DFT results

With r²SCAN, we obtain for CuAsP (space group P2_1/c) a formation energy of -0.05 eV per atom.
Calculations on PbBr2 (space group P4_2/mnm) with r²SCAN yield a formation energy of -1.04 eV per atom. In the lab, PbBr2 (orthorhombic, Pnma) shows a formation enthalpy of -278.7 kJ/mol (298 K).
With r2SCAN+rVV10, we obtain for BaBeTiO4 (space group P3) a formation energy of -3.21 eV per atom.
Calculations on YScIn2Sn4 (space group I4/mmm) with r2SCAN+rVV10 yield a formation energy of -0.41 eV per atom.
Calculations on ScHfN2 (space group I4_1/amd) with r²SCAN yield a formation energy of -2.12 eV per atom.
With r²SCAN, we obtain for CaLaSnH (space group P4/nmm) a formation energy of -0.74 eV per atom.
With r2SCAN+rVV10, we obtain for Ca2NF (space group I4_1/amd) a formation energy of -2.32 eV per atom.
Calculations on Rb3OCl (space group R-3c) with r²SCAN yield a formation energy of -1.50 eV per atom.
Calculations on NaZn2GaO4 (space group Pmn2_1) with r²SCAN yield a formation energy of -1.84 eV per atom.
With r²SCAN, we obtain for YSc2Be2P2 (space group R-3m) a formation energy of -1.06 eV per atom.
Calculations on YTi2O5F (space group P2_1/m) with r²SCAN yield a formation energy of -3.62 eV per atom.
With r²SCAN, we obtain for cubic K2LiAlF6 a formation energy of -3.49 eV per atom.
With rev-vdW-DF2, we obtain for NbHS2 (space group R3m) a formation energy of -0.93 eV per atom.
With r²SCAN, we obtain for K2Na(IO3)3 (space group P3c1) a formation energy of -0.96 eV per atom.
With r²SCAN, we obtain for CaRh2P2 (space group I4/mmm) a formation energy of -1.07 eV per atom.
Calculations on NbCrSi (space group P-62m) with r²SCAN yield a formation energy of -0.46 eV per atom.